a mean-field microkinetic model on rev-vdW-DF2 (worse than guessing on published processes) gives thermal ALD of Mo on Mo(110) from Mo(PF3)6, then NH3, then H2 (doses: 10 Pa for 2 s then 100 Pa for 10 s then 100 Pa for 10 s, with 5 s purges) (remark: this model missed its lab check; no growth of Mo, with solid MoN favoured; that may be false, as this functional puts deposition too far uphill) a net Mo deposition per ALD cycle at 100 °C of 0.00 atoms/nm², a net Mo deposition per ALD cycle at 200 °C of 0.00 atoms/nm² and a net Mo deposition per ALD cycle at 300 °C of 0.00 atoms/nm².